DFT results

r2SCAN predicts that zinc-blende boron nitride (remark: doubtful: it includes the strain energy of another functional's geometry) has an energy difference ΔE with respect to the wurtzite phase of -19.50 meV per atom.

LDA (VWN) predicts that rock-salt zinc oxide (remark: doubtful: it includes the strain energy of another functional's geometry) has an energy difference ΔE with respect to the wurtzite phase of 104.8 meV per atom.